DFT results

Within DFT (r2SCAN), YbB2O4Cl (P-1) is found to have a me* (3° from [001]) of 14 m0 and an electron effective mass at 9° from the a axis of 20 m0.
Cr6AlSi (#200) was studied in DFT (r2SCAN) (remark: metallic, and in good metals electrons carry most of the heat), where its B/G ratio equals 0.69, its vl equals 6.35 km s⁻¹, its shear sound velocity equals 4.47 km s⁻¹, its mean sound speed equals 4.85 km s⁻¹, its Debye temperature (ΘD) equals 624 K and its κ_min equals 1.6 W/mK.
U3Ta2NbC6 (#12) was studied in DFT (r2SCAN), where its plasma frequency ωp equals 2.95 eV, its rms band velocity at the Fermi level equals 2.43 ×10⁵ m/s, its product of resistivity and mean free path equals 15.9 ×10⁻¹⁶ Ω m², its minimum plasma energy ħω_p equals 2.19 eV, its maximum plasma frequency equals 3.28 eV and its ρλ product along the best axis equals 12.6 ×10⁻¹⁶ Ω m².
Within r2SCAN shifted to the HSE06 gap, PaON (F-43m) is found to have a zero-frequency electronic refractive index of 2.70, an electronic contribution to the dielectric constant of 7.28, an index of refraction at 589 nm of 2.85, an Abbe number of 14, a direct optical absorption onset E_onset at 1 μm⁻¹ of 3.65 eV and a calculated absorption edge offset above Eg of 0.20 eV.
Within DFT (r2SCAN), YTi2Ir3 (#123) is found to have a resistivity–mean free path product along the worst axis of 50.3 ×10⁻¹⁶ Ω m².
ordered Y3PTe0.5S1.5 (#12) was studied in DFT (r2SCAN), where its calculated E_gap equals 0.00 eV.
Hf3TaNi12 (#123) was studied in DFT (r2SCAN), where its ΔHf equals -0.39 eV/atom.
Within DFT (r2SCAN), PrNiIn4 (#63) is found to have a distance between the nearest nickel and indium atoms of 2.53 angstrom, a NN In–In separation of 2.91 angstrom and a distance between the nearest praseodymium and indium atoms of 3.25 angstrom.